Q: What does one-shot HSE06 on r2SCAN+rVV10 orbitals and geometries give for a free-standing (010)-cut slab of Pbca TiO2 (brookite) containing 4 layers of metal atoms (indices in the a, b, c = 9.2, 5.4, 5.1 Å setting, adsorbate-free) (remark: not checked against measurements; these methods wrongly put other TiO2 phases below rutile)?
A: The ΔE vs. bulk rutile (P42/mnm) is 286.6 meV per cation and the ΔE_bulk of the parent crystal vs. rutile (P42/mnm) is -42.7 meV per cation.